Calculated properties

| compound | symmetry | system | theory | remark | result |
|---|---|---|---|---|---|
| Hf3NbC2N2 | P4mm | - | BEEF-vdW | - | volume 11.9 Å³ per atom |
| Ba2 Fe1 Hf1 O6 | Fm-3m | - | PBEsol | - | density of states within about 0.2 eV of the Fermi level 0.400 states/eV per atom; spin polarisation near the Fermi level -99.93 %; largest spin moment on one atom 1.607 μB |
| Ag1 B1 C4 N4 | P-43m | - | AM05 | - | mean electronic relative permittivity 2.498; long-wavelength refractive index (mean over directions) 1.581; birefringence (extraordinary less ordinary index) 0.000 |
| Co1 I1 O6 Sr1 | P312 | - | PBEsol | without LO-TO splitting | highest zone-center phonon frequency 674 cm⁻¹ |
| Al2 S2 Te1 | I4_1md | with the lattice vectors of Ga2S2Te | LDA | - | calculated smallest direct gap 2.534 eV |
| ordered Sr0.5Ca0.5YAu2Zn2 | C2/m | - | PET-MAD-S 1.6 (machine-learned potential) | - | volume 22.0 Å³ per atom |
| Pt2 S2 Se4 Zr1 | Cm | - | DD-RSH-CAM | - | calculated band gap 1.14 eV |
| ordered YTe0.5Se0.5 | R3m | +1.5% uniaxial strain parallel to [11-20] | BEEF-vdW | doubtful | mean Fermi velocity 2.674 10⁵ m/s |
| ordered CaIn2Si1.5Ge0.5 | Cm | - | PBEsol | - | mean distance from Ge to its 7 nearest neighbours 2.880 Å; mean distance from Si to its 7 nearest neighbours 2.862 Å |
| Al2 Ga3 N3 P2 | R3m | - | PBEsol | - | density of states within about 0.2 eV of the Fermi level 0.079 states/eV per atom |
| ordered AlP0.6As0.4 | Imm2 | 4 GPa | r²SCAN | - | volume 20.5 Å³ per atom |
| BiSb3STe5 | Pm | +2.4% uniaxial strain along [001] | SevenNet-0+D3(BJ) (machine-learned potential) | - | lowest optical phonon at the zone centre (negative if imaginary) 29.61 cm⁻¹ |
| Br6 Li2 Rb1 Sb1 | R-3 | - | SCAN+rVV10 | - | volume 33.2 Å³ per atom |
| Au1 Pd1 | Cm | - | PBEsol | - | density of states within about 0.4 eV of the Fermi level 0.968 states/eV per atom; highest zone-centre vibration of the computed cell 194.1 cm⁻¹; energy of mixing from Pd and Au in the P63/mmc structure -77.80 meV/atom |
| Pb4SSe2Te | R3m | at 4 GPa | r2SCAN+rVV10 | - | volume 27.6 Å³ per atom |
| In1 Se1 | I4/mmm | - | r2SCAN+D3(BJ) | - | volume 24.6 Å³ per atom |